First-principles data

We ran r²SCAN on Sr2BiInO6 in P21/c and found that its modulus of rigidity is 64.9 GPa, its Young's modulus (Y) is 168 GPa, its Poisson's ratio σ is 0.29, its density ρ is 6.95 g/cc, its incompressibility K is 134 GPa and its universal elastic anisotropy index is 0.05.